DFT results

formula, symmetry, theory, ρ_calc [g/cm³], decomposition energy (negative if stable) [meV/atom]
Ge3P2Se3, R3m, r²SCAN+D4, 4.70, 222